DFT-r2SCAN run on monoclinic Sr2CaF7 in No. 12 finished: bandgap pressure coefficient αP = 5.6 meV/GPa, calculated volume deformation potential of the band gap aV = -0.44 eV, calculated volume deformation potential of the minimum direct band gap = -0.50 eV, logarithmic volume derivative of the magnetic moment = 0.05, bulk modulus (K) = 78.1 GPa